Simulation summary

a MgKAs(11-20) slab (P63mc) (6.7 Å film) was studied in revTPSS, where its electron affinity χ equals 2.84 eV. a Hg3Cd2ZnS3Te3(0 1 0) slab (Cm) (13.0 Å film) was studied in HSE06 hybrid DFT, where its electron affinity χ equals 4.47 eV. Within PBE0@PBE, a two-dimensional (2D) nanosheet of Sn2SSe (Pmc21) (1 layer) is found to have an electron affinity χ of 2.72 eV. a Ga3P2As(11-20) slab (P3m1) (5.8 Å film) was studied in GGA-PBEsol, where its electron affinity χ equals 5.01 eV.